DFT results

With r2SCAN+rVV10, we obtain for C11H9N3O4 in P21/m a mean C Bader volume of 8.8 Å³, a mean H Bader volume of 4.6 Å³, a mean O Bader volume of 16.9 Å³ and a mean N Bader volume of 14.9 Å³.
With r2SCAN, we obtain for Pd4Cu3In in No. 139 a mean Pd Bader volume of 16.3 Å³, a mean Cu Bader volume of 11.4 Å³ and a mean In Bader volume of 14.3 Å³.
Calculations on HfNi3 in No. 194 with r2SCAN yield a mean Hf Bader volume of 12.1 Å³ and a mean Ni Bader volume of 12.7 Å³.
Calculations on La2Pt4Ge3As in No. 115 with r2SCAN yield a mean La Bader volume of 21.0 Å³, a mean Pt Bader volume of 22.5 Å³, a mean Ge Bader volume of 15.6 Å³ and a mean As Bader volume of 17.2 Å³.
Calculations on La3RuAl in P-1 with r2SCAN yield a mean La Bader volume of 27.5 Å³, a mean Ru Bader volume of 27.4 Å³ and a mean Al Bader volume of 34.3 Å³.
Calculations on Zn5Ga7 in No. 12 with r2SCAN yield a mean Zn Bader volume of 15.4 Å³ and a mean Ga Bader volume of 18.6 Å³.
Calculations on MnPdPtZn in I-4m2 with r2SCAN yield a mean Mn Bader volume of 10.3 Å³, a mean Pd Bader volume of 16.4 Å³, a mean Pt Bader volume of 19.7 Å³ and a mean Zn Bader volume of 11.0 Å³.
Calculations on Sr3TcO6 in No. 14 with r2SCAN yield a mean Sr Bader volume of 16.5 Å³, a mean Tc Bader volume of 8.9 Å³ and a mean O Bader volume of 14.6 Å³.
With r2SCAN+U, we obtain for CeVSbO6 in No. 163 a mean Ce Bader volume of 16.4 Å³, a mean V Bader volume of 7.5 Å³, a mean Sb Bader volume of 8.9 Å³ and a mean O Bader volume of 13.6 Å³.
Calculations on Sc3AgN in No. 140 with r2SCAN yield a mean Sc Bader volume of 11.8 Å³, a mean Ag Bader volume of 35.7 Å³ and a mean N Bader volume of 14.8 Å³.
Calculations on C14H13AgN2O10 in No. 2 with r2SCAN+rVV10 yield a mean Ag Bader volume of 22.1 Å³, a mean C Bader volume of 8.1 Å³, a mean O Bader volume of 17.0 Å³, a mean N Bader volume of 13.1 Å³ and a mean H Bader volume of 3.5 Å³.
Calculations on Rb4AgNp3O12 in No. 229 with r2SCAN+U yield a mean Rb Bader volume of 22.4 Å³, a mean Ag Bader volume of 17.1 Å³, a mean Np Bader volume of 13.9 Å³ and a mean O Bader volume of 14.3 Å³.
Calculations on CsAmS2 in No. 166 with r2SCAN+rVV10 yield a mean Cs Bader volume of 36.4 Å³, a mean Am Bader volume of 20.6 Å³ and a mean S Bader volume of 31.6 Å³.
Calculations on Tl(HF)2(AsF6)F2 in P21/c with r2SCAN+rVV10 yield a mean Tl Bader volume of 14.1 Å³, a mean As Bader volume of 5.1 Å³, a mean H Bader volume of 0.9 Å³ and a mean F Bader volume of 14.4 Å³.
Calculations on Pd4CuIn in No. 12 with r2SCAN yield a mean Pd Bader volume of 16.1 Å³, a mean Cu Bader volume of 12.0 Å³ and a mean In Bader volume of 14.3 Å³.
Calculations on BaLa2Ru in No. 166 with r2SCAN yield a mean Ba Bader volume of 54.4 Å³, a mean La Bader volume of 35.3 Å³ and a mean Ru Bader volume of 34.0 Å³.
With r2SCAN+U+rVV10, we obtain for MoSe6ICl6 in No. 2 a mean Mo Bader volume of 11.4 Å³, a mean Se Bader volume of 26.6 Å³, a mean I Bader volume of 41.1 Å³ and a mean Cl Bader volume of 28.4 Å³.
With r2SCAN+rVV10, we obtain for ZnIn2Cl4 in No. 11 a mean Zn Bader volume of 11.8 Å³, a mean In Bader volume of 30.1 Å³ and a mean Cl Bader volume of 30.2 Å³.
With r2SCAN+rVV10, we obtain for Rb2Nb2P2S11 in P21/m a mean Rb Bader volume of 28.3 Å³, a mean Nb Bader volume of 12.6 Å³, a mean P Bader volume of 9.8 Å³ and a mean S Bader volume of 29.8 Å³.
Calculations on Sc4ZrZn in No. 123 with r2SCAN yield a mean Sc Bader volume of 17.2 Å³, a mean Zr Bader volume of 37.0 Å³ and a mean Zn Bader volume of 30.3 Å³.
With r2SCAN, we obtain for KCdAsO4 in No. 148 a mean K Bader volume of 20.8 Å³, a mean Cd Bader volume of 13.8 Å³, a mean As Bader volume of 8.0 Å³ and a mean O Bader volume of 16.4 Å³.
Calculations on NiPt2Ag in No. 160 with r2SCAN yield a mean Ni Bader volume of 10.4 Å³, a mean Pt Bader volume of 16.9 Å³ and a mean Ag Bader volume of 15.0 Å³.
Calculations on Ta2Mo3 in No. 166 with r2SCAN yield a mean Ta Bader volume of 15.5 Å³ and a mean Mo Bader volume of 17.1 Å³.
With r2SCAN, we obtain for Zn3In5 in No. 65 a mean Zn Bader volume of 18.6 Å³ and a mean In Bader volume of 23.9 Å³.
With r2SCAN+rVV10, we obtain for Sr5Au2N2 in No. 12 a mean Sr Bader volume of 25.5 Å³, a mean Au Bader volume of 41.3 Å³ and a mean N Bader volume of 25.6 Å³.
Calculations on Li2(OH)At in No. 62 with r2SCAN yield a mean Li Bader volume of 3.7 Å³, a mean O Bader volume of 22.1 Å³, a mean H Bader volume of 3.2 Å³ and a mean At Bader volume of 67.3 Å³.
With r2SCAN+rVV10, we obtain for C2H10GaN in No. 15 a mean N Bader volume of 10.6 Å³, a mean H Bader volume of 8.1 Å³, a mean Ga Bader volume of 15.0 Å³ and a mean C Bader volume of 9.4 Å³.
Calculations on La3(BO3)S3 in No. 2 with r2SCAN yield a mean La Bader volume of 19.9 Å³, a mean B Bader volume of 1.6 Å³, a mean O Bader volume of 14.7 Å³ and a mean S Bader volume of 28.9 Å³.
With r2SCAN, we obtain for Hf2NiP2 in No. 194 a mean Hf Bader volume of 13.1 Å³, a mean Ni Bader volume of 12.2 Å³ and a mean P Bader volume of 19.7 Å³.
With r2SCAN+rVV10, we obtain for C10H22Cl2CuN2O8S2 in No. 2 a mean Cl Bader volume of 5.5 Å³.
With r2SCAN, we obtain for Mg14GaAl in No. 187 a mean Mg Bader volume of 12.2 Å³, a mean Ga Bader volume of 45.0 Å³ and a mean Al Bader volume of 55.4 Å³.
With r2SCAN, we obtain for Ti4ZnGa3 in No. 69 a mean Ti Bader volume of 12.0 Å³, a mean Zn Bader volume of 17.3 Å³ and a mean Ga Bader volume of 19.2 Å³.